{"formula": "amorphous SiO2 with 4.1 F per nm²", "case": "reaction MoCl5 → MoCl4* + Cl* (opening one of the surface's Si-O bonds), 1.45 nm² cell, gas at 10 Pa", "xc": "transition-state theory on HSE06-D3(BJ)//r2SCAN+rVV10", "remark": "r2SCAN+rVV10 missed its lab check on sticking probabilities; one patch of a glass that a learned potential made; the product can fall back, so it assumes a further step that takes 1 s; the slab has a lower form; with estimated vibrations", "log10 of the net rate per site in s⁻¹, ignoring competing reactions (150 °C)": -8.3, "log10 of the net rate per site in s⁻¹, ignoring competing reactions (250 °C)": -7.9, "log10 of the net rate per site in s⁻¹, ignoring competing reactions (350 °C)": -8.9, "log10 of the net rate per site in s⁻¹, ignoring competing reactions (450 °C)": -9.7}